DFT results

We ran r2SCAN meta-GGA on Sn2Si4C3Ge3 (space group Cm) and found that its D(E) averaged from about 0.4 eV below to about 0.4 eV above E_F is 0.137 states/eV per atom. When rhombohedral Al2SeS (space group R3m) is calculated with r2SCAN meta-GGA (remark: doubtful: it includes the strain energy of another functional's geometry), the ΔE_f is -0.9 eV/atom. We ran DFT (PBEsol) on an atomically thin sheet of SnCl2 and found that its calculated E_g (direct) is 3.011 eV. We ran DFT (PBE) on tetragonal Al3Ni2Co (space group P4/mmm) ([100], [001] shear strain component = +6.75%) and found that its D(E) averaged from about 0.2 eV below to about 0.2 eV above E_F is 0.476 states/eV per atom, its strain-induced change in total energy is 22.92 meV per atom and its σ_shear is 9.052 GPa. We ran r2SCAN meta-GGA on cubic V4CN3 (space group Pm-3m) (-3.6% [001] uniaxial strain) and found that its mean atomic volume is 9 Å3/atom. When Rb2PdTe2 (space group Immm) (-1.5% biaxial strain in the (001) plane) is calculated with HSE06@PBE, the calculated E_g (direct) is 2.210 eV. We ran PBEsol+SOC on trigonal SnGe2Si5 (space group P3m1) (ε_biax = -0.8% in the (0001) plane) and found that its D(E) averaged from about 0.2 eV below to about 0.2 eV above E_F is 0.124 states/eV per atom. We ran GFN1-xTB (tight binding) on cubic Ti4CN3 (space group Pm-3m) (-1% [110] uniaxial strain) and found that its mean atomic volume is 9 Å3/atom. We ran r2SCAN meta-GGA on hexagonal Pd2ThH2 (space group P6/mmm) and found that its D(E) averaged from about 0.2 eV below to about 0.2 eV above E_F is 0.399 states/eV per atom. We ran DFT (PBEsol) on pyrite-type SnO2 and found that its calculated density is 7.469 g cm⁻³, its average nearest-neighbor distance is 2.090 angstrom, its unit cell dimension a is 5.118 angstrom and its shortest interatomic distance involving Sn is 2.090 angstrom. Experimentally, SnO2 (cassiterite, P42/mnm) has a density of 7 g/cm³ (synthetic). When rock-salt GeC (ε_biax = -3% in the (001) plane) is calculated with DFT-LDA, the lowest ω_opt(Γ) (< 0 if imaginary) is -268.5 1/cm. When a sheet of InS is calculated with PET-OMat-S (machine-learned potential), the in-plane ⟨Y_2D⟩ is 25.00 N/m.